Calculated properties

1. Al3 As1 N1 Sb1 (#8): DFT-PBEsol unit cell dimension a 14.34 Å, lattice constant b 3.665 Å, lattice constant c 9.152 Å
2. Ba2InO3Br (P4/nmm), neutral O vacancy (next to 2 In), 28-atom cell: DD-RSH-CAM calculated maximum bandgap in the neighbourhood of the Fermi energy 2.507 eV, calculated HOMO-LUMO gap 2.507 eV
3. pyroxene-type FeGeO3 (001) surface, 10.0 Å thick: DFT-r2SCAN valence band maximum below the vacuum level 4.61 eV
4. Hf5In3, (110) film, about 11 Å thick ({100} on the underlying cubic axes), with Sn for the outermost In: DFT-r2SCAN E_vac − E_F 3.99 eV
5. Ca1 Ga4 Ni1 Pd2 (#166), Cu on the Pd site, 1 out of 8: r2SCAN+rVV10 (remark: doubtful) substitution energy E_sub 0.95 eV
6. Au1 Cu1 Ir6 Y8 (#139): DFT (LDA) electronic density of states near the Fermi level (within about 0.4 eV) 0.518 states/eV per atom
7. InGaAl3N5 (Cm), O substituting for N (next to 2 Al, 1 Ga and 1 In), 1 in 15: DFT-HSE06 (remark: doubtful: it includes the strain energy of another functional's geometry) substitution energy E_sub -0.85 eV
8. Ca2 Pd1 Rh1 Sn4 (#38): r2SCAN+SOC electronic density of states near the Fermi level (within about 0.4 eV) 0.360 states/eV per atom